{"formula": "Tb5DyN6", "sg": "C2/m", "xc": "r2SCAN", "first-neighbor distance r(Dy–N) [Å]": 2.45, "first-neighbor distance r(Tb–N) [Å]": 2.46}
{"formula": "BaYAlSe4", "sg": "P21/m", "xc": "r2SCAN+rVV10", "first-neighbor distance r(Al–Se) [Å]": 2.33, "first-neighbor distance r(Y–Se) [Å]": 2.85, "first-neighbor distance r(Ba–Se) [Å]": 3.11}
{"formula": "Nb2VFe5B2", "sg": "#127", "xc": "r2SCAN", "plasma energy [eV]": 2.59, "root-mean-square Fermi velocity [×10⁵ m/s]": 2.73, "ρ·λ [×10⁻¹⁶ Ω m²]": 22.4, "minimum plasma frequency [eV]": 1.37, "highest plasma frequency ω_p in any direction [eV]": 4.05, "ρ × λ (best axis) [×10⁻¹⁶ Ω m²]": 10.0}
{"formula": "K2NpZr2S6", "sg": "#12", "xc": "r2SCAN+rVV10", "main component V_zz of the EFG tensor at K [×10²¹ V/m²]": -1.99, "EFG asymmetry parameter η at the K site": 0.13, "magnitude of e²qQ/h at the K site [MHz]": 2.91, "highest NQR transition frequency for K [MHz]": 1.46, "main component V_zz of the EFG tensor at Zr [×10²¹ V/m²]": -1.05, "EFG asymmetry parameter η at the Zr site": 0.33}
{"formula": "Sr2Ti13O22", "sg": "#5", "xc": "r2SCAN+U", "E_form [eV/atom]": -3.20}
{"formula": "KCu2FeCl6", "sg": "#2", "xc": "r2SCAN+U+rVV10", "magnetization M [μ_B/atom]": 0.50}
{"formula": "Pu2O5", "sg": "#15", "xc": "r2SCAN shifted to the HSE06 gap", "theoretical absorption onset relative to the band gap [eV]": 0.61, "direct absorption onset at α = 10 μm⁻¹ [eV]": 3.15, "α_dir(589 nm) [per μm]": 0.00, "photovoltaic efficiency limit of a 0.5 μm film from direct optical transitions [%]": 5.6}
{"formula": "CaZrSe3", "sg": "#62", "xc": "r2SCAN+rVV10 shifted to the HSE06 gap", "n (E ∥ a, λ = 589 nm)": 3.26, "real part of the refractive index for E ∥ b at 589 nm": 3.75, "refractive index along the c axis at 589 nm": 3.40}